DFT results

At the B2GP-PLYP-D3(BJ)//ωB97X-D3(BJ) level, gaseous ZrCl3(NEt2) (name: trichloro(diethylamido)zirconium) (remark: not checked against measurements) shows a vertical ionization energy of 9.09 eV, an adiabatic ionization energy of 8.39 eV, a vertical electron affinity of 0.25 eV, an adiabatic electron affinity of 0.94 eV and an anion vertical detachment energy of 1.46 eV.
At the B2GP-PLYP-D3(BJ)//ωB97X-D3(BJ) level, gaseous ScCl3(SMe2) (name: trichloro(dimethyl sulfide)scandium) (remark: not checked against measurements) shows a vertical ionization energy of 10.70 eV, an adiabatic ionization energy of 9.56 eV, a vertical electron affinity of -0.01 eV, an adiabatic electron affinity of 0.67 eV and an anion vertical detachment energy of 1.24 eV.
At the transition-state theory on r2SCAN+rVV10 level, the etch step (*Ge)2(*SiH)SiF + HF(g) → (*Ge)(*SiH)SiF2 + *GeH (HF breaking the Si-Ge back bond; Ge in place of two of the site's Si neighbours) on Si(100)-(2×1), with one H on each dimer atom (1.18 nm² cell) (remark: this method missed its lab check on barriers) shows a log10 of the rate of crossing the barrier in s⁻¹ (from the gas at 1 Torr, per free site, 25 °C) of -14.6, a log10 of the rate of crossing the barrier in s⁻¹ (from the gas at 1 Torr, per free site, 250 °C) of -7.1, a log10 of the rate of crossing the barrier in s⁻¹ (from the gas at 1 Torr, per free site, 600 °C) of -3.0, a log10 of the rate constant of crossing the barrier in s⁻¹ (from the adsorbed state, 25 °C) of -10.8, a log10 of the rate constant of crossing the barrier in s⁻¹ (from the adsorbed state, 250 °C) of -1.0 and a log10 of the rate constant of crossing the barrier in s⁻¹ (from the adsorbed state, 600 °C) of 4.3.
According to r²SCAN, interstitial H adjacent to interstitial H in alpha-CaF2 (ground-state structure at each charge state q) (remark: the pair may not be bound; not checked against measurements) has a lowest principal value of the elastic dipole (positive if it expands the crystal) (charge +2, Fermi level at the valence band top) of 4.3 eV, a middle principal value of the elastic dipole (positive if it expands the crystal) (charge +2, Fermi level at the valence band top) of 6.2 eV and a highest principal value of the elastic dipole (positive if it expands the crystal) (charge +2, Fermi level at the valence band top) of 16.7 eV.
According to HSE06 at r2SCAN's lattice, a C-for-Si substitution adjacent to a Ge-for-Si substitution in alpha-quartz SiO2 (P3_221) (C1 geometry, q = 0) has a mean distance from C to 4 O neighbours (for the defect's C) of 1.384 Å.
According to ωB97M-V//ωB97X-D3(BJ), the homogeneous gas reaction in which B(CH3)3 and SiH2Cl2 swap ligands to yield BCl(CH3)2 and SiH2ClCH3 (remark: not checked against measurements) has a reaction enthalpy at 298 K of -9.9 kJ/mol, a Gibbs energy of reaction at 100 °C and 1 bar of -15.0 kJ/mol, a Gibbs energy of reaction at 200 °C and 1 bar of -16.7 kJ/mol, a Gibbs energy of reaction at 300 °C and 1 bar of -18.6 kJ/mol and a Gibbs energy of reaction at 400 °C and 1 bar of -20.6 kJ/mol.
At the optB88-vdW//rev-vdW-DF2 level, Al(N(CH3)2)2(EtCp) adsorbed on Al/Ni-terminated NiAl(110) (remark: the same calculation in rev-vdW-DF2 missed its lab check on binding energies) shows a harmonic free energy of adsorption at 10 Pa (200 °C) of -1.01 eV, a harmonic free energy of adsorption at 10 Pa (300 °C) of -0.66 eV and a harmonic free energy of adsorption at 10 Pa (400 °C) of -0.31 eV.
At the transition-state theory on r2SCAN+rVV10 level, the reaction NH2* + H* → NH3(g) (recombinative desorption) at two neighbouring top atoms (Ga-NH2 and Ga-H) on otherwise hydrogen-passivated GaN(0001) with an in-plane strain of +3.0% (θ_H = 0.75 ML, cell area 1.11 nm²) (remark: this method missed its lab check on barriers; the products lie above the transition state) shows a log10 of the rate constant of crossing the barrier in s⁻¹ (700 °C) of 6.2, a log10 of the rate constant of crossing the barrier in s⁻¹ (900 °C) of 7.3 and a log10 of the rate constant of crossing the barrier in s⁻¹ (1100 °C) of 8.1.
According to r²SCAN, an N dangling bond (backed by two Si) near the interface of Si3N4 on the polar faces of Al0.25Ga0.75N (3.3 Å into the amorphous Si3N4 from interface 1, the metal face, (0001), of Al0.25Ga0.75N against Si3N4, total charge 0, reaction: N• + H2 → N-H + H) (remark: one path at one site in one model; not checked against measurements) has a forward barrier of 0.19 eV, a reverse barrier of 0.69 eV and a reaction energy (final less initial state) of -0.50 eV.
At the harmonic transition-state theory on rev-vdW-DF2 level, Al(CH3)Br(ads) → Al(CH3)(ads) + Br(ads) on the W(110) surface (remark: this method missed its lab check on barriers) shows a log10 of the backward rate constant in s⁻¹ (300 °C, per site at unit coverages) of 9.1.
At the r²SCAN level, interstitial H in amorphous InGaZnO4 (cooling rate of 270 × 10¹² K/s) (remark: a learned potential made the glass; not checked against measurements) shows a standard deviation over sites of the lowest single-hop barrier (charge +1, the proton moves to another O) of 0.27 eV.
According to LAK ΔSCF on r2SCAN geometries, an O atom (neighbours Ga at 1.91 Å (which has 4 O), Zn at 2.01 Å (4 O), In at 2.26 Å (5 O), In at 2.28 Å (5 O); 2.14 Å from the defect) at an O vacancy (charge +2; the missing O was bonded to 1 In, 1 Ga and 2 Zn; nearest metals Zn at 2.0 Å, Ga at 2.1 Å, In at 2.3 Å, Zn at 2.8 Å and Zn at 3.0 Å) in amorphous In-Ga-Zn-O (In:Ga:Zn = 5:1:6) (remark: not checked against measurements; a learned potential made the glass; without the cell's charged background, about 0.2 eV higher per unit of positive charge) has a core-level O 1s binding-energy shift (relative to its element's mean in the defect-free film) of 1.35 eV.